δ-WN (space group P-6m2)
functional: HSE06
density of states within about 0.4 eV of the Fermi level: 0.433 states/eV per atom

WTiSe₃Te (space group P3m1)
functional: HSE06
density of states within about 0.4 eV of the Fermi level: 0.243 states/eV per atom

MnFe (space group P4/mmm)
functional: PBEsol
density of states within about 0.4 eV of the Fermi level: 1.506 states/eV per atom

ordered TiS₀.₇₅Se₀.₇₅Te₀.₅ (space group P3m1)
functional: rVV10
density of states within about 0.4 eV of the Fermi level: 0.511 states/eV per atom
shear modulus (Hill average): 17.03 GPa
Young's modulus (Hill average): 44.04 GPa
elastic constant C11: 96.87 GPa
elastic constant C12: 26.81 GPa
elastic constant C13: 14.29 GPa

Ni₆Ga₄AlSi (space group I4/mmm)
functional: rMS-RPBEl
density of states within about 0.4 eV of the Fermi level: 0.389 states/eV per atom

Sc₆Co₃In₂Ga (space group Cmmm)
functional: HSE06
density of states within about 0.4 eV of the Fermi level: 0.333 states/eV per atom
spin polarisation near the Fermi level: 12.98 %
largest spin moment on one atom: 1.837 μB

Zr₂Mo (space group Fmmm)
functional: PBEsol
density of states within about 0.4 eV of the Fermi level: 1.434 states/eV per atom
Drude plasma energy (mean over directions): 5.440 eV
resistivity times mean free path, ρλ (mean over directions): 6.521 10⁻¹⁶ Ω m²

La₃Y₃MgIn₂Al₃ (space group Imm2)
functional: PBEsol
density of states within about 0.4 eV of the Fermi level: 0.603 states/eV per atom
shear modulus (Hill average): 31.59 GPa
Young's modulus (Hill average): 79.96 GPa
highest zone-centre vibration of the computed cell: 227.2 cm⁻¹
energy of mixing from LaYInAl and LaYMgAl in the F-43m structure: -2.739 meV/atom
Poisson's ratio (Hill average): 0.266

Ta₂WSnSe₈ (space group P3m1)
functional: HSE06
density of states within about 0.4 eV of the Fermi level: 0.344 states/eV per atom

Ag2P (space group Fm-3m)
functional: HSE06
density of states within about 0.4 eV of the Fermi level: 0.383 states/eV per atom
highest zone-centre vibration of the computed cell: 241.4 cm⁻¹

ordered Ba₀.₅Sr₀.₅Ag₂GeSi (space group Amm2)
functional: HSE12s
density of states within about 0.4 eV of the Fermi level: 0.297 states/eV per atom
energy of mixing from SrAg2GeSi and BaAg2GeSi in the I4mm structure: 4.744 meV/atom

NiRhCo₈ (space group P4/m)
functional: r2SCAN+rVV10
density of states within about 0.4 eV of the Fermi level: 0.903 states/eV per atom
spin polarisation near the Fermi level: -68.61 %
largest spin moment on one atom: 1.995 μB
energy of mixing from RhCo4 and NiCo4 in the I4/m structure: 4.586 meV/atom

NiSn₂ (space group Fm3̄m)
functional: PBEsol
remark: doubtful
density of states within about 0.4 eV of the Fermi level: 0.381 states/eV per atom

GdPb3 (space group R-3m)
functional: HISS
density of states within about 0.4 eV of the Fermi level: 0.517 states/eV per atom
spin polarisation near the Fermi level: 5.28 %
largest spin moment on one atom: 7.193 μB

TaMnCoGa (space group F-43m)
functional: SG4
density of states within about 0.4 eV of the Fermi level: 0.497 states/eV per atom

YZr3Co6Al2 (space group R3m)
functional: PBEsol
density of states within about 0.4 eV of the Fermi level: 1.084 states/eV per atom
shear modulus (Hill average): 66.70 GPa
Young's modulus (Hill average): 175.7 GPa
highest zone-centre vibration of the computed cell: 426.7 cm⁻¹
energy of mixing from Zr2Co3Al and Y2Co3Al in the R-3m structure: 18.60 meV/atom
Poisson's ratio (Hill average): 0.317